* As-terminated In0.5Ga0.5As(001) capped with Al2O3, Ga atom (bonded to 4 As at 2.48 to 2.50 Å; 8.4 Å into the In0.5Ga0.5As from the interface) in a stack: HSE06 ΔSCF (remark: atoms' shifts narrowly missed their lab check; one small model of the interface; the alloy is an ordered stand-in) Ga 2p core-electron binding energy shift (ΔCEBE), with the In0.5Ga0.5As interior average set to zero 0.01 eV
* the gas-phase dissociative ionization e⁻ + SiH2(NH2)2 → SiH(NH2)2 + H⁺ + 2 e⁻: r2SCAN-D4//ωB97X-D3(BJ) (remark: not checked against measurements) thermochemical threshold Eth(0 K) 17.35 eV
* fourth transition state in the aqueous cleavage of the Si-O bond of SiF3-OSiH3 (a cluster model of SiO2) by NH2O⁻, 3 further explicit waters, etchant at 1 mol/L, associative path; at this point: Si-O forms: B3LYP-D4/C-PCM Si(central)–O(leaving) bond length 1.705 Å, imaginary-mode frequency νi (magnitude) 105 1/cm, length of the partially formed Si-O bond 2.698 Å, ∠(incoming group···central atom–leaving group) 76 °
* gas-phase reaction MoO2(tBu-amd)2 → MoO(tBu-amd)2 + O, tBu-amd: N,N'-di-tert-butylacetamidinato: a collision-limit estimate on ωB97M(2)//PBE0-D3(BJ) (remark: not checked against measurements; the functionals disagree widely) log10 of an upper bound on the high-pressure rate constant in s⁻¹ at 200 °C -41.6, log10 of an upper bound on the high-pressure rate constant in s⁻¹ at 300 °C -31.3, log10 of an upper bound on the high-pressure rate constant in s⁻¹ at 400 °C -24.1
* the transition state of the gas-phase oxidative addition RhCl(PF3)2 + H2 → RhH2Cl(PF3)2, singlet path, step 2 of 2: ωB97X-D3(BJ) absolute frequency of the imaginary mode 432 1/cm, net charge of the first reactant fragment from Hirshfeld population analysis 0.03 e
* gas-phase dissociative electron attachment e⁻ + SiH2(OSiMe3) → SiH(OSiMe3) + H⁻: r2SCAN-D4//ωB97X-D3(BJ) (remark: not checked against measurements) thermochemical threshold Eth(0 K) 2.00 eV
* CrB-type yttrium monosilicide: GGA-PBEsol (remark: not checked against measurements) total Fermi surface area, summed over both spins 18.0 Å⁻², average Fermi velocity 4.82 ×10⁵ m/s, electronic density of states at the Fermi energy, N(EF) 0.526 states/(eV atom)
* bare Mo(110) surface, diethylzinc adsorbed on a full inhibitor layer of (dimethylamino)trimethylsilane (bound by SiMe3(NMe2) → SiC5H14N* + ½ H2; 2.0 per nm²), less one molecule per cell,, 1.54 nm² cell, gas at 10 Pa: transition-state theory on r2SCAN+rVV10 (remark: not checked against measurements; with estimated vibrations) log10 of the fractional coverage of physisorbed or chemisorbed intact molecules in equilibrium with the gas at 250 °C, not counting reactions 0.0
* amorphous In-Ga-Zn oxide (In:Ga:Zn = 2:2:1), O atom (bonded to 3 In and 1 Ga; 3.55 Å from the defect) at interstitial H (charge +1; as a hydroxyl; nearest metals Ga at 2.3 Å, Ga at 2.3 Å, Zn at 2.4 Å, Zn at 2.5 Å and In at 2.6 Å): r²SCAN (remark: such values missed their lab check; a learned potential made the glass; includes a lasting rearrangement of the glass) ¹⁷O C_Q 2.68 MHz, asymmetry parameter η of the electric field gradient tensor 0.56
* dissociative electron ionisation of isolated AsH(OH) (products: AsH, OH⁺, 2 e⁻): CCSD(T)//ωB97X-D3(BJ) (remark: not checked against measurements) thermochemical threshold Eth(0 K) 16.16 eV
* the gas-phase ion-pair formation e⁻ + MoCl4(NH2) → MoCl3(NH2)⁺ + Cl⁻ + e⁻: CCSD(T)//ωB97X-D3(BJ) (remark: not checked against measurements; some of this molecule's thresholds have a large triples correction) thermochemical threshold Eth(0 K) 6.96 eV
* hexagonal Al3 Y1 (space group P63/mmc), interstitial oxygen (O_i): r²SCAN defect relaxation volume (288-site supercell) 2.9 Å³, shortest defect–Al distance 1.83 Å
* gaseous WHF3, name: trifluorohydridotungsten: ωB97M-V//ωB97X-D3(BJ) multiplicity of the most stable spin state 3
* O-site F dopant in a-Ga2O3, at an O site originally bonded to Ga at 1.86 Å, Ga at 1.86 Å, Ga at 1.89 Å: DD-PBE0 (remark: a learned potential made the glass; not checked against measurements; one site in one model; may include the glass's own relaxation) (-/+) transition level below the conduction band 0.56 eV
* vacancy-compensated Yb-doped Pca2₁ ZrO2, Yb on 12.5% of cation sites and vacancies on 3.12% of O sites, stress-free, one quasi-random Zr28Yb4O62 cell, lowest unconstrained path found for polarization reversal in 32 formula units: r2SCAN+rVV10 (remark: not checked against measurements) activation barrier for ferroelectric switching 4.2 meV per formula unit
* non-crystalline In-Zn oxide of metal composition In:Zn = 1:3, Zn atom (bonded to 4 O; to 5 O without the defect; 2.38 Å from the defect) at an O vacancy (charge 0; the missing O was bonded to 1 In and 3 Zn; nearest metals Zn at 1.7 Å, Zn at 1.9 Å, In at 2.2 Å, Zn at 2.4 Å and Zn at 3.1 Å): r²SCAN (remark: such values missed their lab check; a learned potential made the glass; it may ionize in a larger cell; the sign means little, as η is near 1) ⁶⁷Zn quadrupolar coupling constant C_Q -23.5 MHz, asymmetry parameter η of the electric field gradient tensor 0.94
* gas-phase ion-pair formation e⁻ + AlEt2Cl → AlEt2⁺ + Cl⁻ + e⁻: r2SCAN-D4//ωB97X-D3(BJ) (remark: not checked against measurements) thermochemical threshold Eth(0 K) 7.78 eV
* Zr6CoAs2 (space group P-62m), r2SCAN structure: LAK product of bulk resistivity and electron mean free path for current along a, with constant mean free path 38.3 ×10⁻¹⁶ Ω m², c-axis ρ₀λ figure of merit in the constant-mean-free-path approximation 7.32 ×10⁻¹⁶ Ω m², resistivity scaling figure of merit ρλ (constant-λ approximation, from orientation-averaged σ) 15.9 ×10⁻¹⁶ Ω m²
* V_Al on the Al-terminated (111) surface of CsCl-type NiAl, ideal cut, lowest-energy termination: r²SCAN (remark: not checked against measurements; this ideal face wouldn't be stable in equilibrium) E_f,eff (300 °C, stoichiometric bulk reference) 0.49 eV
* gaseous IrCl3, name: iridium trichloride: ωB97M-V//ωB97X-D3(BJ) Ir 5d contribution to the orbital from which the electron is removed in vertical ionisation 68 %, Cl 3p contribution to the orbital from which the electron is removed in vertical ionisation 32 %, hole-orbital RMS radius (vertical ionisation) 1.6 Å
* the gas-phase dissociative ionization e⁻ + TeO2Cl → TeO2 + Cl⁺ + 2 e⁻: B2GP-PLYP-D3(BJ)//ωB97X-D3(BJ) (remark: not checked against measurements) thermochemical threshold Eth(0 K) 13.74 eV
* the Al adatom on Ca-terminated C15 Al2Ca(100), ideal cut, lowest-energy termination: GGA-PBEsol (remark: the same calculation in r2SCAN missed its lab check on pure metals' adatoms; this ideal face wouldn't be stable in equilibrium) migration energy along the slower of two perpendicular surface directions 0.83 eV, activation energy of diffusion, formation plus migration (along the slower of two perpendicular surface axes, stoichiometric crystal at 300 °C) 1.29 eV, Em (faster of two perpendicular surface axes) 0.62 eV, activation energy of diffusion, formation plus migration (along the faster of two perpendicular surface axes, stoichiometric crystal at 300 °C) 1.08 eV
* Si(111)-Cl surface with 3.5 nm⁻² of additional adsorbed Cl on top of one Cl per top Si atom, reaction HCl(g) → Cl(surface) + 1/2 H2(g), 1.15 nm² cell: r2SCAN+rVV10 (remark: this method missed its lab check on metals; a rebuilt layer, which a real surface needn't reach) mean energy change of the reaction on going from zero to this coverage 0.14 eV
* amorphous Si3N4 functionalized with NH2 (4.3/nm²) and NH (4.3/nm²), etch step (*N)3Si(NH2) + HF(g) + NH3(g) → (*N)3SiF + NH3(g) + NH3(g) (HF replacing NH2, with NH3 as the proton's relay), at the Si that starts bonded to N at 1.72, N at 1.75, N at 1.77 and N at 1.77 Å, whose 1.72 Å bond breaks, 1.16 nm² cell: rev-vdW-DF2//r2SCAN+rVV10 (remark: not checked against measurements; its edge-sharing tetrahedra may be unusually reactive; one patch of a glass that a learned potential made; one site of one small amorphous model; the surface is metastable, as it has a lower form) overall reaction energy (isolated reactants to isolated products) -0.98 eV, energy of the adsorbed products relative to the separated reactants -1.60 eV, total desorption energy of the two gaseous products 0.62 eV
* the aqueous cleavage of the Al-O bond of [Al(H2O)5-OH2]³⁺ by water, 3 further explicit waters, in pure water, water exchange: LC-ωPBE-D3(BJ)/SMD//B3LYP-D4 (remark: this method missed its lab check; continuum solvation is poor at so high a charge; ωB97M-V's barriers on metals are below measured ones) free energy of activation ΔG_act (25 °C, max. rise from reactants or any prior minimum) 57.4 kJ/mol, lg(k/s⁻¹) per bond from Eyring theory in pure H2O at 25 °C 2.7
* low-density amorphous InGaZnO4 (5.24 g/cm³), O atom (bonded to 2 In and 2 Zn; 2.76 Å from the defect) at an O vacancy holding two H (charge 0; as two H on metals; the missing O was bonded to 2 Ga and 1 Zn; nearest metals Ga at 1.9 Å, Zn at 2.1 Å, Ga at 2.2 Å, In at 3.4 Å and Ga at 3.7 Å): LAK on r2SCAN geometries (remark: such values missed their lab check; a learned potential made the glass) ¹⁷O C_Q -1.74 MHz
* fluorine-passivated α-Al2O3(0001) with 15.3 fluorine atoms per nm², reaction Al* + 3 F* + Hhfac(g) → Al vacancy + AlF2(hfac)(g) + HF(g) at a top Al atom (originally bonded to 3 O and 3 F), 1.37 nm² cell: ωB97M-V//r2SCAN+rVV10 (remark: r2SCAN+rVV10 missed its lab check on which materials etch) net reaction energy per atom removed 3.74 eV
* amorphous HfO2 film on amorphous InGaZnO4, O atom (bonded to 3 In at 2.07 to 2.18 Å; 2.2 Å from the defect's centre; 4.3 Å into the amorphous InGaZnO4 from the interface) at an O vacancy (charge +2; 5.2 Å into the amorphous InGaZnO4 from the interface) in a stack: HSE06 ΔSCF (remark: atoms' shifts narrowly missed their lab check; one small model of the interface; includes a wider rearrangement of the stack; atoms move off their sites) O 1s binding energy shift with respect to the same atom without the defect 0.38 eV
* the gas-phase ligand exchange WOF4 + BH3 → WH(O)F3 + BH2F: transition-state theory with Eckart tunneling on PBE0-D3(BJ)//ωB97X-D3(BJ) (remark: not checked against measurements; in ωB97M-V at 300 °C it's limited by collisions, so only an upper bound; overstated, as the saddle lies below the reactants; a second search found a slower path, over a saddle) log₁₀ of the second-order rate constant (cm³ molecule⁻¹ s⁻¹) in the infinite-pressure limit at 100 °C -9.3, log₁₀ of the second-order rate constant (cm³ molecule⁻¹ s⁻¹) in the infinite-pressure limit at 200 °C -9.4, log₁₀ of the second-order rate constant (cm³ molecule⁻¹ s⁻¹) in the infinite-pressure limit at 300 °C -9.6, log₁₀ of the second-order rate constant (cm³ molecule⁻¹ s⁻¹) in the infinite-pressure limit at 400 °C -9.9
* β′-CuZn: RPBE + Boltzmann transport (remark: the same calculation in r2SCAN missed its lab check) phonon-limited electrical resistivity at 295 K 4.97 uOhm cm, phonon-limited electrical resistivity at 373 K 6.34 uOhm cm, phonon-limited electrical resistivity at 673 K 11.5 uOhm cm
* nitrogen occupying one zirconium site in a single layer of β-ZrNCl in vacuum: HSE ground-state charge for electron chemical potential at midgap 1 e, q_max (stable charge states) 1 e, stable charge state, min. -1 e
* triclinic ordered Hf0.5Zr0.5O2 (space group P-1), zirconium-site carbon (CZr), an ordered alloy: DD-RSH-CAM (remark: this charge state isn't settled) d_min(C–O), q = -2 1.32 Å, C displacement from the ideal lattice site, charge state -2 0.94 Å